Calculated properties

At the r2SCAN+rVV10 level, perovskite SrHfO3:N,F (1 N_O + 1 F_O per 8 f.u.) (most stable configuration found, fully relaxed cell, P1 symmetry) (remark: not checked against measurements) shows a proportion of the conduction band edge derived from oxygen states of 0.06.